Simulation summary

InGa4Al in C2/m, (100) surface, 6.8 Å film; HSE06; work function φ: 4.2 eV
zinc(II) oxide (ZnO) in Pm-3n, no. 223; DD-RSH-CAM; calculated widest band gap in the vicinity of the Fermi level: 4.055 eV; calculated HOMO-LUMO gap: 4.055 eV [experiment: ZnO (P63mc): band gap 3.44 eV]
Ni5Al in Cmmm, no. 65, Ga_{Al}, substitution level 1/6; PBEsol; a-axis length: 3.525 Å; unit-cell parameter b: 10.46 Å; c-axis lattice parameter: 3.487 Å; ⟨dNN⟩ (dopant site, 12-fold coordination): 2.487 Å; lattice volume change on a per-atom basis: 0.096 %
(10-10)-oriented Zr3N surface in R-3c, no. 167, film 8.1 angstroms in thickness; r²SCAN; density of states within about 0.2 eV of the Fermi energy: 0.785 states/eV per atom
(11-20)-oriented ordered Cd0.25Hg0.75S0.5Te0.5 surface in R3m, no. 160, film 10.9 angstroms in thickness; rMS-RPBEl; ionization energy: 5.2 eV
(11-20)-oriented TaAlN2 surface in P3m1, no. 156, film 9.3 angstroms in thickness; HSE06 (remark: doubtful: it includes the strain energy of another functional's geometry); surface formation energy: 0.9 J m⁻²
(100)-oriented LiVF4 surface in Cmmm, no. 65, film 9.6 angstroms in thickness; rMS-RPBEl (remark: doubtful: it includes the strain energy of another functional's geometry); surface formation energy: 1.6 J m⁻²
nickel metasilicate (NiSiO3) in C2/c, no. 15, (001) surface, film 9.7 angstroms in thickness; HSE06 (remark: doubtful: the cells may differ in a second way, such as a distortion that only some of them made, so their differences needn't come from the stated change); surface formation energy: 1.2 J m⁻²
ScTi4Ir5 in P4/mmm, no. 123; HSEsol; calculated E_gap: 0.0 eV
(11-20)-oriented Y2NiAs2 surface in P6_3/mmc, no. 194, film 6.1 angstroms in thickness; PBEsol; electron affinity χ: 3.8 eV
Ni8Cu in I4/mmm, (110) surface, 10.4 Å film; PBEsol; surface formation energy: 2.7 J m⁻²
SrCoAsO6 in P312; PBEsol; shear modulus (VRH average): 52.22 GPa; aggregate Young's modulus Y (VRH): 136.2 GPa; C11: 242.2 GPa; C12: 109.4 GPa; C13: 63.85 GPa; C33: 141.0 GPa
(110)-oriented Pd2In surface in C2/m, no. 12, film 11.1 angstroms in thickness; HSE06 (remark: doubtful: it includes the strain energy of another functional's geometry); surface formation energy: 1.4 J m⁻²
Au14CuGe in Amm2, no. 38, V_{Au}^{0} (site 3 of 7), periodic cell with 32 atoms; LDA; density of states within about 0.4 eV of the Fermi energy: 0.319 states/eV per atom
Ba6PtS5 in C2/m, no. 12, V_{S}^{0} (site 3 of 3), 36-atom supercell, referenced to the pure elements; r2SCAN+rVV10 (remark: doubtful: it includes the strain energy of another functional's geometry); defect formation energy: 5.2 eV
Sr2MgAu4Si3 in P-4m2, no. 115, Ge_{Si} (4-fold site), substitution level 1/12; r2SCAN+rVV10; density of states within about 0.4 eV of the Fermi energy: 0.365 states/eV per atom
NbRh, (101) film, about 11 Å thick, with Ta for the outermost Nb; N12; work function φ: 4.2 eV
Ta2AlC MAX phase, Zr_{Ta}, x_Zr = 2.78%; r²SCAN; a-axis length: 3.081 Å; c-axis lattice parameter: 13.96 Å; ⟨dNN⟩ (dopant site, 3-fold coordination): 2.256 Å; lattice volume change on a per-atom basis: 0.530 %
RuCu3O6 in R-3, no. 148, Mn_{Ru} (site 1 of 2), substitution level 1/4; r²SCAN; ΔE_sub: -2.0 eV
ZnGaBi in F-43m, neutral Bi-on-Ga antisite, 24-atom cell, from the pure elements; WC (remark: doubtful); defect formation energy: 0.5 eV
Au2Al, film, in (001) orientation,, with a thickness of about 11 Å; r²SCAN; density of states within about 0.2 eV of the Fermi energy: 0.280 states/eV per atom
Ti2V13W12 in Cm, no. 8, far configuration; TM; density of states within about 0.4 eV of the Fermi energy: 1.096 states/eV per atom
(110)-oriented MgCu2SnSe4 surface in Pmn2_1, no. 31, film 10.6 angstroms in thickness; PET-OMat-S (machine-learned potential); surface formation energy: 0.2 J m⁻²
ordered Sr2Sb0.5As0.5 in P4/mmm, no. 123, Y_{Sr}, substitution level 1/16; PBEsol; ΔE_sub: 0.7 eV